At the PBEsol on r2SCAN geometries level, Al on Mo's site in Mo2N [I41/amd] (rich limits set by the pure elements or spontaneous vacancies, ignoring other compounds) (remark: not checked against measurements; the host's order may not be its lowest; the perfect host can distort, which makes this less sure; may not be converged with the cell's size) shows a solution energy (Mo-rich, Al from bulk Al) of -0.77 eV and a solution energy (N-rich, Al from bulk Al) of -1.06 eV. At the r2SCAN+rVV10 level, one HF molecule in amorphous Si36N22C28H54 (SiCN:H, [H] = 39 at.%) (at the minimum-energy site of one simulation cell, centre 1.76 Å from the closest atom of the guest-free glass, closest contact H···N = 1.41 Å) (remark: not checked against measurements; the glass is a bond-switching model; for the intact gas, which may also react with the glass) shows a solution energy (from the free gas, negative if bound) of -0.79 eV and a zero-point correction to the solution energy of 0.03 eV. At the DFT-r2SCAN level, S at an interstitial site in Rh [#225] (lowest-energy site, S coordinated by 6 Rh, S from H2S with H2 released) (remark: not checked against measurements) shows a solution energy (without zero-point energy) of 2.10 eV and a solution energy (with zero-point energy) of 2.05 eV. According to r2SCAN+rVV10 on r2SCAN geometries, an added Ga atom in a-Si3N4 (defect charge +3, E_F at mid-gap, mean over cells (lowest-energy site in each)) (remark: not checked against measurements; a learned potential made the glass; the guest binds to a flaw of the glass in some cells) has a solution energy (against bulk Ga) of 2.93 eV and a solution energy (against a free Ga atom) of -0.10 eV. According to PBE0-D3(BJ) on r2SCAN+rVV10 geometries, one Xe atom in compacted amorphous SiO2 (at the minimum-energy site of one simulation cell, centre 2.41 Å from the closest atom of the guest-free glass, closest contact Xe···O = 2.92 Å) (remark: not checked against measurements; the glass is a bond-switching model) has a solution energy (from the free gas, negative if bound) of 1.11 eV. According to RPBE on r2SCAN geometries, an added Ir atom in a-Hf41Si11N48 (initial guess: largest voids, structure relaxed, mean across sites) (remark: not checked against measurements; a learned potential made the glass) has a solution energy (against bulk Ir) of -0.47 eV. At the PBEsol on rescaled r2SCAN geometries level, vacancy-trapped carbon in V [#229] (carbon uptake from CH4 with H2 evolution, at a site bordered by 6 V, counting the cost of creating the vacancy) (remark: not checked against measurements; run without spin, though r2SCAN would give the crystal moments) shows a solution energy (without zero-point energy) of 2.44 eV and a solution energy (with zero-point energy from r2SCAN) of 1.90 eV. At the DFT-r2SCAN level, W substituting for Al in Al1 Ru1 [#221] (remark: not checked against measurements) shows a solution energy (against bulk W and bulk Al) of 0.27 eV. According to r2SCAN+rVV10 on r2SCAN geometries, an added Ga atom in a-Si4O5N2 (defect charge +2, E_F at mid-gap, mean over cells (lowest-energy site in each)) (remark: not checked against measurements; a learned potential made the glass; charge or spin leaves the guest in some cells) has a solution energy (against bulk Ga) of 2.77 eV and a solution energy (against a free Ga atom) of -0.26 eV. According to PBEsol on rescaled r2SCAN geometries, O trapped at a vacancy of Ni in NiAl [Pm-3m] (O next to 4 Al and 1 Ni, including the vacancy's formation, O taken from H2O with release of H2, removed Ni referred to the pure element) (remark: not checked against measurements) has a solution energy (without zero-point energy) of 1.69 eV and a solution energy (with zero-point energy from r2SCAN) of 1.45 eV. At the DFT-r2SCAN level, an extra Ca atom in amorphous SiO2 of ordinary density, built by bond switching (charge +2, Fermi level at mid-gap, mean over cells' lowest sites) (remark: not checked against measurements; the glass is a bond-switching model) shows a solution energy (against bulk Ca) of -1.91 eV and a solution energy (against a free Ca atom) of -4.02 eV. At the RPBE on r2SCAN geometries level, Al at an interstitial site in Ir1 O2 [#136] (remark: not checked against measurements) shows a solution energy (against bulk Al) of -0.82 eV. According to optB86b-vdW on r2SCAN geometries, Ni substituting for B in B2 Zr1 [#191] (element-rich limits at μ_i = μ_i(pure element) or where a vacancy formation energy reaches zero, other compounds neglected) (remark: not checked against measurements; may not be converged with the cell's size) has a solution energy (Zr-rich, Ni from bulk Ni) of 0.45 eV and a solution energy (B-rich, Ni from bulk Ni) of 2.03 eV. According to DFT-r2SCAN, Ru substituting for vanadium in N1 V2 [#162] (remark: not checked against measurements) has a solution energy (against bulk Ru and bulk V) of 2.11 eV. At the DFT-r2SCAN level, Ru on C's site in Mo2C [Pbcn] (rich limits set by the pure elements or spontaneous vacancies, ignoring other compounds) (remark: not checked against measurements) shows a solution energy (Mo-rich, Ru from bulk Ru) of 4.53 eV and a solution energy (C-rich, Ru from bulk Ru) of 5.04 eV. According to r2SCAN on r2SCAN+rVV10 geometries, one Kr atom in organosilicate glass (SiCOH) with one methyl group to three Si (modelled as Si30C10O55H30) (at one cell's lowest site, centred 3.23 Å from the nearest atom of the undisturbed glass, closest contact Kr to H 3.25 Å) (remark: not checked against measurements; the glass is a bond-switching model) has a solution energy (from the free gas, negative if bound) of -0.09 eV. At the PBEsol on r2SCAN geometries level, Al on C's site in Ti3SiC2 [P63/mmc] (remark: not checked against measurements) shows a solution energy (against bulk Al and diamond) of 5.57 eV. According to DFT-r2SCAN, an extra Ru atom in amorphous Al3O3N (charge +1, Fermi level at mid-gap, mean over cells' lowest sites) (remark: not checked against measurements; a learned potential made the glass) has a solution energy (against bulk Ru) of 3.73 eV and a solution energy (against a free Ru atom) of -2.54 eV. At the PBEsol on r2SCAN geometries level, Ta on Mo's site in MoSi2 [I4/mmm] (rich limits set by the pure elements or spontaneous vacancies, ignoring other compounds) (remark: not checked against measurements; may not be converged with the cell's size) shows a solution energy (Mo-rich, Ta from bulk Ta) of 0.38 eV and a solution energy (Si-rich, Ta from bulk Ta) of -1.42 eV. At the DFT-r2SCAN level, Co substituting for Cu in Al2 Cu1 [#140] (remark: not checked against measurements) shows a solution energy (against bulk Co and bulk Cu) of -0.53 eV. At the r2SCAN+rVV10 on rescaled r2SCAN geometries level, one H atom captured by the Al monovacancy in Al2 Pt1 [#225] (1 Pt and 1 Al around the H atom, energy to form the vacancy counted, H2 gas as the H source, removed Al placed in a pure Al reservoir) (remark: not checked against measurements) shows a solution energy (without zero-point energy) of 2.52 eV and a solution energy (with zero-point energy from r2SCAN) of 2.54 eV. At the r2SCAN+rVV10 on r2SCAN geometries level, an added In atom in a-InGaZnO4 (defect charge +3, E_F at mid-gap, mean over cells (lowest-energy site in each)) (remark: not checked against measurements; a learned potential made the glass) shows a solution energy (against bulk In) of -2.96 eV and a solution energy (against a free In atom) of -5.61 eV. At the PBE0-D3(BJ) on r2SCAN+rVV10 geometries level, one Ne atom in amorphous sp²-bonded BN (at one cell's lowest site, centred 3.01 Å from the nearest atom of the undisturbed glass, closest contact Ne to B 3.07 Å) (remark: not checked against measurements; the glass is a bond-switching model; bonds of the glass change; counted from a lower form of the glass) shows a solution energy (from the free gas, negative if bound) of -0.09 eV. According to optB86b-vdW on r2SCAN geometries, Ru on a lattice site in Os [#194] (remark: not checked against measurements) has a solution energy (against bulk Ru) of -0.03 eV. According to RPBE on rescaled r2SCAN geometries, B at an interstitial site in C1 Ta1 [#225] (lowest-energy site, B coordinated by 3 C and 1 Ta, referenced to α-rhombohedral B) (remark: not checked against measurements) has a solution energy (without zero-point energy) of 3.75 eV. At the DFT-r2SCAN level, an extra Au atom in amorphous Ta50N32O18 (relaxed from the largest voids, mean over sites) (remark: not checked against measurements; a learned potential made the glass) shows a solution energy (against bulk Au) of 0.91 eV. According to PBEsol on r2SCAN geometries, an extra Mg atom in amorphous MgAl2O4 (charge +2, Fermi level at mid-gap, mean over cells' lowest sites) (remark: not checked against measurements; a learned potential made the glass) has a solution energy (against bulk Mg) of -1.97 eV and a solution energy (against a free Mg atom) of -3.69 eV. At the DFT-r2SCAN level, an added Cu atom in a-TiB2 (initial guess: largest voids, structure relaxed, mean across sites) (remark: not checked against measurements; a learned potential made the glass; the glass settled further at some sites) shows a solution energy (against bulk Cu) of 0.00 eV. According to DFT-r2SCAN, P at an interstitial site in Al1 Ir1 [#221] (ground-state configuration, P adjacent to 2 Al and 4 Ir, for PH3 reacting to give dissolved P and free H2) (remark: not checked against measurements; the real crystal is probably full of vacancies, unlike this ideal one; the small cell strains the interstitial, raising its energy) has a solution energy (without zero-point energy) of 6.99 eV and a solution energy (with zero-point energy) of 6.84 eV. At the PBEsol on rescaled r2SCAN geometries level, one Cl atom captured by the Ru monovacancy in Ru1 Si1 [#221] (Cl with 6 Si and 2 Ru neighbors, incl. vacancy formation, μ_Cl from HCl with H2 released, μ_Ru from pure Ru) (remark: not checked against measurements) shows a solution energy (without zero-point energy) of 6.60 eV and a solution energy (with zero-point energy from r2SCAN) of 6.60 eV. At the r2SCAN on r2SCAN+rVV10 geometries level, one H2 molecule in hydrogenated amorphous carbon (a-C:H) with 36% H (modelled as C96H54) (at one cell's lowest site, centred 2.8 Å from the nearest atom of the undisturbed glass, closest contact H to H 2.56 Å) (remark: not checked against measurements; the glass is a bond-switching model) shows a solution energy (from the free gas, negative if bound) of -0.03 eV. At the PBEsol on r2SCAN geometries level, an extra Mo atom in amorphous Ti42C17N41 (relaxed from the largest voids, mean over sites) (remark: not checked against measurements; a learned potential made the glass) shows a solution energy (against bulk Mo) of 0.09 eV.